Computed values

crystal	space group	functional	remark	mass density [g/cm³]	experiment
ClHg3O4P	P213	r²SCAN	-	8.36	-
CTiV	P3m1	r²SCAN	-	5.17	-
MnO6RhSr2	I4/m	r2SCAN+U	-	6.15	-
AsMg2O6Sb	Cmcm	r²SCAN	-	4.37	-
AsTe	P-3m1	r2SCAN+rVV10	-	6.29	-
SrTiVO5	C2/c	r2SCAN+U	elastically unstable	4.26	-
As5Ca2Cu6	I4/mmm	r²SCAN	-	6.25	-
AgBaSn2Zn	I-4m2	r²SCAN	-	6.87	-
Ca2Ge3Pt4Si	P-4m2	r²SCAN	elastically unstable	9.97	-
H7IrRb2	C2/c	r²SCAN	-	4.06	-
LaSnSb2	C2221	r2SCAN+rVV10	elastically unstable	7.00	-
Cu2PrSn2	P4/nmm	r²SCAN	-	7.96	-
CaS6Sr	C2	r²SCAN	-	2.79	-
Bi3InO7	C2221	r²SCAN	-	8.91	-
Ag4Ba2GeSb3	P-4m2	r2SCAN+rVV10	-	7.36	-
CaCr2O10P2	Fddd	r2SCAN+U	-	3.78	-
Hg4SSeTe2	I-42m	r2SCAN+rVV10	-	7.85	-
Ba2Ag4Bi3Sb	P-4m2	r2SCAN+rVV10	-	8.53	-
Al7AuBa2	P-4m2	r²SCAN	-	4.71	-
CaMo2O8Sc	I-4	r2SCAN+U	-	4.74	-
HfP2Se6	Fdd2	r2SCAN+rVV10	-	4.54	-
LaPtSn3	Cmmm	r²SCAN	-	8.80	-
CsZnPO4 (caesium zinc phosphate)	Pna21	r²SCAN	-	4.14	-
GaGe2Sc2	P4/mbm	r²SCAN	elastically unstable	5.48	-
Ba2RuF8	C2/m	r²SCAN	elastically unstable	4.43	-
Cu3Ni4Ti2	P-3m1	r²SCAN	-	8.14	-
EuN7Si4Yb	P63mc	r²SCAN	-	5.88	-
BaSn2Zn	Cmcm	r²SCAN	-	6.27	-
CeI3O9	P21/c	r²SCAN	-	5.38	CeI3O9 (phase not stated): density 5.35 g/cm³ (calculated X-ray density)
Ni2Pd3Au	P4/mmm	r²SCAN	-	12.5	-
Ni2Pd9Pt	P4/mmm	r²SCAN	-	12.2	-
AuSr3Zn	Pmmn	r²SCAN	-	4.81	-